DFT (r2SCAN) gives a hydrogen–oxygen defect pair (H<sub>i</sub>–O<sub>i</sub>) in m-hafnium dioxide (spin state with total moment 1 μB for defect charge 0 and 0 μB for defect charge -1) (remark: one charge is never the lowest (negative U); such values missed their lab check) an effective phonon energy (charge 0, along the 0/-1 configuration coordinate) of 28 meV, a relaxation energy (charge -1, from the geometry of charge 0) of 1.56 eV, a Huang Rhys factor (charge -1, from the geometry of charge 0) of 46, an effective phonon energy (charge -1, along the 0/-1 configuration coordinate) of 30 meV and an emission width at 0 K (electron capture at charge 0) of 0.60 eV.
DD-r2SCAN gives a gallium–zinc defect pair (GaZn–ZnGa) in indium gallium zinc oxide (space group P2/m) (cation-ordered structure, total magnetic moment 1 μB for q = +1 and 0 μB for q = 0, metastable configuration at q = +1) (remark: such values missed their lab check) an effective phonon energy (charge +1, along the +1/0 configuration coordinate) of 25 meV, a relaxation energy (charge 0, from the geometry of charge +1) of 1.29 eV, a Huang Rhys factor (charge 0, from the geometry of charge +1) of 38, an effective phonon energy (charge 0, along the +1/0 configuration coordinate) of 30 meV and an emission width at 0 K (electron capture at charge +1) of 0.52 eV.
hybrid DFT (HSE06) predicts that an iron–hydrogen defect pair (Fe<sub>Ga</sub>–H<sub>i</sub>) in beta-gallia (space group C2/m) (Ga site, CN = 6 (O), d<sub>avg</sub> = 2.00 Å, M = 4 μB (q = +2), 5 μB (q = +1)) (remark: the pair isn't bound at some charges; such values missed their lab check) has an effective phonon energy (charge +2, along the +2/+1 configuration coordinate) of 42 meV, a relaxation energy (charge +1, from the geometry of charge +2) of 1.22 eV, a Huang Rhys factor (charge +1, from the geometry of charge +2) of 25, an effective phonon energy (charge +1, along the +2/+1 configuration coordinate) of 43 meV and an emission width at 0 K (electron capture at charge +2) of 0.63 eV.
DFT (r2SCAN) predicts that a phosphorus–vacancy defect pair (PSi–VSi) in low quartz (silicon dioxide) (spin state with total moment 2 μB for defect charge +1 and 1 μB for defect charge 0) (remark: one vibration describes it poorly; such values missed their lab check) has an effective phonon energy (charge +1, along the +1/0 configuration coordinate) of 52 meV and an effective phonon energy (charge 0, along the +1/0 configuration coordinate) of 62 meV.
hybrid DFT (HSE06) gives a gallium–vacancy defect pair (GaHf–VO) in hafnium zirconate (space group Pc) (O site, 2 Hf + 1 Zr neighbours at a mean 2.11 Å, net moment 1 μB at charge +2 and 0 μB at charge +1) (remark: such values missed their lab check) an effective phonon energy (charge +2, along the +2/+1 configuration coordinate) of 27 meV, a relaxation energy (charge +1, from the geometry of charge +2) of 1.42 eV, a Huang Rhys factor (charge +1, from the geometry of charge +2) of 40, an effective phonon energy (charge +1, along the +2/+1 configuration coordinate) of 31 meV and an emission width at 0 K (electron capture at charge +2) of 0.55 eV.
DFT (r2SCAN) predicts that Be on Ga's site next to Sc on Ga's site in wurtzite GaN (space group P63mc) (net spin 1 μB at charge 0 and 0 μB at charge -1) (remark: one charge would lose its carrier to a band; such values missed their lab check) has an effective phonon energy (charge 0, along the 0/-1 configuration coordinate) of 29 meV, a relaxation energy (charge -1, from the geometry of charge 0) of 0.95 eV, a Huang Rhys factor (charge -1, from the geometry of charge 0) of 19, an effective phonon energy (charge -1, along the 0/-1 configuration coordinate) of 46 meV and an emission width at 0 K (electron capture at charge 0) of 0.43 eV.
DFT (r2SCAN) gives a copper substitutional on aluminum (CuAl) in rhombohedral lanthanum aluminum oxide (spin state with total moment 1 μB for defect charge +1 and 2 μB for defect charge 0) (remark: such values missed their lab check) an effective phonon energy (charge +1, along the +1/0 configuration coordinate) of 32 meV, a relaxation energy (charge 0, from the geometry of charge +1) of 0.68 eV, a Huang Rhys factor (charge 0, from the geometry of charge +1) of 13, an effective phonon energy (charge 0, along the +1/0 configuration coordinate) of 41 meV and an emission width at 0 K (electron capture at charge +1) of 0.49 eV.
DFT (r2SCAN) predicts that a silver–vacancy defect pair (AgZn–VO) in zinc(II) oxide (spin state with total moment 1 μB for defect charge +2 and 0 μB for defect charge +1) (remark: one vibration describes it poorly; one charge would lose its carrier to a band; such values missed their lab check) has an effective phonon energy (charge +2, along the +2/+1 configuration coordinate) of 8 meV, a Huang Rhys factor (charge +1, from the geometry of charge +2) of 59, an effective phonon energy (charge +1, along the +2/+1 configuration coordinate) of 10 meV and an emission width at 0 K (electron capture at charge +2) of 0.30 eV.